First-principles data

With GGA-PBEsol, we obtain for ThCr2Si2-type Co2ScSi2 (100) (7.5 Å thick film) a surface formation energy of 2.55 J/m2. Calculations on the (11-20) surface of MgCdSe2 [P3m1] (8.6 Å film) with PET-MAD-S 1.6 (machine-learned potential) yield a surface formation energy of 0.41 J/m2. With SevenNet-l3i5 (machine-learned potential), we obtain for CoGeNiSi (001) [P21, #4] (13.8 Å thick film) a surface formation energy of 0.77 J/m2. With GGA-PBE, we obtain for the (110) surface of rock-salt HfC [Fm-3m] (14.5 Å film) (remark: doubtful: it includes the strain energy of another functional's geometry) a surface formation energy of 3.64 J/m2. Experimentally, HfC (phase not stated) has a mean surface energy of 2.13 J/m² (1723 K, multiphase equilibrium). With GGA-PBE, we obtain for the (11-20) surface of InAlN2 [P3m1] (6.7 Å film) a surface formation energy of 1.30 J/m2. Calculations on the (11-20) surface of CuPt-ordered InAlP2 [R3m] (6.0 Å film) with PET-MAD-S 1.6 (machine-learned potential) yield a surface formation energy of 0.87 J/m2. Calculations on tellurium-I (10-11) (8.5 Å thick film) with revPBE (remark: doubtful: it includes the strain energy of another functional's geometry) yield a surface formation energy of 0.14 J/m2. Calculations on the (001) surface of InGaAlN3 [P21] (9.8 Å film) with PBEsol+D3 (remark: doubtful: it includes the strain energy of another functional's geometry) yield a surface formation energy of 2.34 J/m2. Calculations on K2O2Pd (010) [Immm, #71] (7.9 Å thick film) with DFT-LDA (remark: doubtful: it includes the strain energy of another functional's geometry) yield a surface formation energy of 0.67 J/m2. With PBE+D3(BJ), we obtain for the (100) surface of InGaN2 [Pmn21] (6.8 Å film) (remark: doubtful: it includes the strain energy of another functional's geometry) a surface formation energy of 1.55 J/m2. Calculations on PbSe5Sn4 (110) [I4/mmm, #139] (6.0 Å thick film) with r²SCAN yield a surface formation energy of 0.08 J/m2. With GGA-PBEsol, we obtain for As3Ga3InSb (010) [Cm, #8] (8.3 Å thick film) a surface formation energy of 0.54 J/m2.